Calculated properties

Formula & Space group & System & Functional & Remark & Result \\
\hline
Ga2Al3N5 & C2/m & (010) surface, 8.2 Å film & r²SCAN & - & ionization potential 4.95 eV \\
AlBa$_{3}$O$_{5}$ & I4/mcm & Zn substituting for Al (Zn$_\text{Al}$), 1 in 8 & PET-OMAD-S (machine-learned potential) & - & substitution energy 5.62 eV \\
InHgCl & I4/mmm & Zn substituting for In (Zn$_\text{In}$), 1 in 10 & LDA & doubtful: it includes the strain energy of another functional's geometry & substitution energy 0.91 eV \\
Sn$_{3}$Ge$_{3}$N$_{8}$ & Imm2 & - & HSE & - & bulk modulus 218 GPa \\
BaPtGe3 & I4mm & Bi substituting for Ge (5-fold site), 1 in 15 & r²SCAN & - & lattice constant a 4.647 Å; lattice constant c 10.31 Å; mean distance from the doped site to its 5 nearest neighbours 2.900 Å; change in volume per atom 2.767 % \\
Sc4IrPt2Zn & R-3m & Mg substituting for Sc (8-fold site), 1 in 16 & vdW-DF-C09 & doubtful: it includes the strain energy of another functional's geometry & substitution energy 0.59 eV \\
SrMg2YAu4 & R-3m & - & r²SCAN & - & density of states within about 0.4 eV of the Fermi level 0.489 states/eV per atom \\
Nb$_{2}$Hf$_{2}$SeS$_{3}$Te$_{4}$ & P1 & - & rVV10 & - & formation energy -0.90 eV per atom \\
YH$_{2}$Cl(11-20) surface & P6/mmm & 3.8 Å film & GGA-PBEsol & - & electron affinity 3.33 eV \\
PtTiSe$_{4}$ & C2/m & 2D sheet, 2 layers & optB88-vdW & - & electron affinity 5.01 eV \\
NiPdFeMn(11-20) surface & P3m1 & 3.8 Å film & HSE & - & theoretical band gap 0.00 eV \\
Al$_{5}$Cu$_{2}$NiRu$_{6}$ & P4mm & - & HSE & - & density of states within about 0.4 eV of the Fermi level 0.691 states/eV per atom \\